Computed values

DD-PBE0 on HSE06 geometries predicts that N_O–Si_Hf in polar orthorhombic HfO2 (Pca2_1) (charge 0, spin 1/2, on the O site with 3 Hf at a mean 2.10 Å, about C1 symmetry, nucleus: Hf with 6 O at 2.11 to 2.29 Å and 1 N at 2.29 Å, 2.29 Å from the atom with the most spin) (remark: this charge is never the stable one; the electron may be partly the host's own; the isotropic part lacks core polarization) has a Hf-177 isotropic HFCC of -22.5 MHz and a ¹⁷⁷Hf anisotropic hyperfine parameter b (A∥ = a + 2b) of -0.61 MHz.
HSE06 predicts that La_Zr–Sc_Hf in HfZrO4 (Pc) (polar orthorhombic phase, Hf and Zr in alternate (001) planes, charge -1, spin 1/2, about C1 symmetry, nucleus: Hf with 7 O at 2.03 to 2.26 Å, 3.98 Å from the atom with the most spin) (remark: this charge is never the stable one; the isotropic part lacks core polarization) has a Hf-177 isotropic HFCC of 14.5 MHz and a ¹⁷⁷Hf anisotropic hyperfine parameter b (A∥ = a + 2b) of 4.20 MHz.